DFT results

Sc2GaAl2N5 in Imm2, neutral Al-on-Sc antisite (site 1 of 2), 50-atom cell, from the pure elements by LDA (remark: doubtful: it includes the strain energy of another functional's geometry) -> formation energy 0.49 eV
rhombohedral CRh₃Sm in R-3m, #166, hafnium substituting for samarium, 1 in 7 by PBEsol -> lattice constant a 5.854 Å, lattice constant c 7.164 Å, mean distance from the doped site to its 12 nearest neighbours 2.829 Å, change in volume per atom -0.800 %
rhombohedral Ba₂Ga₆PdPt in R-3m, #166, (11-20) slab, 6.5 Å film by HSE06 -> work function 3.57 eV
orthorhombic Cu₃Pt in Fmmm, #69 by MACE-MPA-0 (machine-learned potential) -> volume 13.0 Å³/atom
tetragonal CoNi₂Pd in I-4m2, #119, (100) slab, 3.6 Å film by PBEsol+SOC -> surface energy 2.30 J/m2
TiFeSi in Pnma, neutral Fe-on-Si antisite, 24-atom cell, from the pure elements by r2SCAN+rVV10 -> formation energy 3.49 eV
tetragonal La₂MnNZn in P4/mmm, #123 by r2SCAN+rVV10 -> density of states within about 0.4 eV of the Fermi level 0.563 states/eV per atom, largest spin moment on one atom 3.135 μB
triclinic AuHgKS₂ in P-1, #2, neutral vacancy on the sulfur sublattice (site 1 of 2), 30-atom cell, from the pure elements by r2SCAN (remark: doubtful: it includes the strain energy of another functional's geometry) -> formation energy 1.40 eV
Co2PdCu3Sn2 in Fmmm by HISS -> density of states within about 0.4 eV of the Fermi level 0.229 states/eV per atom, spin polarisation near the Fermi level -6.35 %, largest spin moment on one atom 1.901 μB
TaRhP in Pnma, (010) surface, 3.7 Å film by r2SCAN -> surface energy 2.13 J/m2
cubic ytterbium monoarsenide (YbAs) in Fm-3m, #225 by SOGGA -> density of states within about 0.4 eV of the Fermi level 0.120 states/eV per atom
Ga2Al3As3Sb2 in Imm2, (100) surface, 6.2 Å film by HSE06 -> surface energy 0.70 J/m2
tetragonal Al₂LaZn₂ in I4/mmm, #139, mercury substituting for aluminum, 1 in 10 by HISS -> density of states within about 0.4 eV of the Fermi level 0.270 states/eV per atom
trigonal CdHgSSe in P3m1, #156, neutral vacancy on the mercury sublattice (next to 3 S and 1 Se), 36-atom cell, from the pure elements by PBEsol -> formation energy 2.32 eV
ScHfIrPd in F-43m, (110) surface, 11.5 Å film by vdW-DF-C09 -> density of states within about 0.2 eV of the Fermi level 0.609 states/eV per atom
tetragonal Al₂CuMo₅ in P-4m2, #115 by r2SCAN -> lattice constant a 4.877 Å, lattice constant c 5.021 Å
tetragonal CuNiZr₄ in I422, #97 by r2SCAN -> lattice constant a 6.571 Å, lattice constant c 5.179 Å
wurtzite-derived MoN₄Zn₃, mercury substituting for zinc (site 2 of 2), 1 in 12 by HSE06 -> computed widest gap near the Fermi level 3.097 eV, computed gap between filled and empty levels 3.097 eV
orthorhombic Cl₂F₂PdRb₂ in Cmmm, #65, neutral chlorine self-interstitial, 28-atom cell by HISS (remark: doubtful) -> computed widest gap near the Fermi level 1.842 eV
ScPtPdIn in F-43m by PBEsol -> computed band gap 0.00 eV
monoclinic Cd₃S₃TeZn in Cm, #8, (010) slab, 6.2 Å film by LDA -> ionization potential 6.05 eV
6H-carborundum, fluorine substituting for carbon (site 1 of 3), 1 in 24 by HSE06 (remark: doubtful) -> net spin moment of the cell 0.500 μB, largest spin moment on one atom 0.007 μB
tetragonal CaIr₂Ti₂ in I4/mmm, #139, (100) slab, 4.2 Å film by HSE06 -> density of states within about 0.2 eV of the Fermi level 0.579 states/eV per atom
hexagonal CSSc₂ in P6₃/mmc, #194, (11-20) slab, 8.5 Å film by r2SCAN -> ionization potential 4.20 eV
SrW4O12 in Im-3m, neutral W vacancy, 34-atom cell by LDA -> density of states within about 0.4 eV of the Fermi level 0.359 states/eV per atom
Sc2Ir3Rh3B4 in P2/m by HSE06 -> density of states within about 0.4 eV of the Fermi level 0.268 states/eV per atom
monoclinic Al₂Ga₃N₄P in Cm, #8, magnesium substituting for aluminum (site 1 of 2), 1 in 6 by PBEsol -> computed gap between filled and empty levels 0.000 eV
scheelite-type strontium molybdate(VI), magnesium substituting for strontium, 1 in 4 by r2SCAN -> substitution energy 2.59 eV
cubic BaO₂₄Sr₇Ti₈ in Pm-3m, #221, sodium substituting for strontium (site 3 of 3), 1 in 7 by PBEsol -> computed widest gap near the Fermi level 1.907 eV, computed gap between filled and empty levels 0.000 eV
Sc4AuZnGa2 in R-3m, neutral Ga vacancy, 32-atom cell by r2SCAN -> mean outward shift of the defect site's first shell of neighbours -0.048 Å, largest shift of a host atom 0.111 Å
trigonal Ag₂AuLa₆ in P-3m1, #164 by HSE06 (remark: doubtful: it includes the strain energy of another functional's geometry) -> formation energy -0.24 eV/atom
hexagonal Ga₄Se₃Te in P6₃mc, #186 by rev-vdW-DF2 -> formation energy -0.48 eV/atom